GeNbPt (space group Pnma, orthorhombic)
functional: r2SCAN
net spin moment: 0.00 Bohr magnetons per atom

BaO4SiSr (space group P2_1/m, monoclinic)
functional: r²SCAN+rVV10
net spin moment: 0.00 Bohr magnetons per atom

Al9Co2Sr (space group P6/mmm, hexagonal)
functional: r2SCAN
shear elastic modulus: 68 GPa
Young's modulus (Y): 163 GPa

CdInSbTe (space group R3m, rhombohedral)
functional: r²SCAN+rVV10
atomic volume: 34.7 Å^3/atom

RbKS (space group Pnma)
functional: r²SCAN+rVV10
atomic volume: 31.6 Å^3/atom

cubic LaO3Ti(100) (space group Pm-3m, cubic)
functional: r2SCAN
surface energy per unit area: 1.31 J/m^2

Na2ZrTeO6 (space group P21/c)
functional: r²SCAN+rVV10
bulk modulus: 133 GPa

chalcopyrite-type GeP2Zn
functional: derived from G0W0@HSE06
band gap increase from HSE06 to G0W0: 0.26 eV